First-principles data

Q: What does PW6B95-D3(BJ)//ωB97X-D3(BJ) give for the gas-phase reaction MoOF4 + Si(OH)(OSiH3)3 → MoO(OSi(OSiH3)3)F3 + HF (second reactant: a molecular model of a lone silanol; surface modeled: silica) (remark: not checked against measurements)?
A: The ΔH‡(298 K) relative to separated reactants on the singlet surface is 3.6 kJ/mol.

Task: estimate the PW6B95-D3(BJ)//ωB97X-D3(BJ) result for the oxidative addition reaction MoCl4 + CH3OH → MoH(CH3O)Cl4 in the gas phase (remark: the same calculation in ωB97M-V missed its lab check on activation energies).
Answer: ΔH‡(298 K) relative to separated reactants on the singlet surface 192.5 kJ/mol

Q: What does PW6B95-D3(BJ)//ωB97X-D3(BJ) give for the gas-phase reaction RhH(CO)4 + HI → RhI(CO)4 + H2 (remark: the same calculation in ωB97M-V missed its lab check on activation energies)?
A: The ΔH‡(298 K) relative to separated reactants on the singlet surface is 99.6 kJ/mol.

Task: estimate the ωB97M-V//PBE0-D3(BJ) result for the gas-phase reaction Ga(nPr)Cl2 → GaHCl2 + propene (remark: this method missed its lab check).
Answer: single-step enthalpy barrier at 298 K 177.5 kJ/mol, ΔG^‡ for one step at 298 K, 1 bar 182 kJ/mol, ΔG^‡ for one step at 500 K, 1 bar 185 kJ/mol and ΔG^‡ for one step at 700 K, 1 bar 186 kJ/mol